Calculated properties

crystal & space group & theory & heat of formation [eV atom⁻¹] \\
\hline
MgCu2Se2 & P-3m1 & SevenNet-0 (machine-learned potential) & -0.50 \\
Mg3AsCl3 & Pm-3m & r²SCAN & -1.60 \\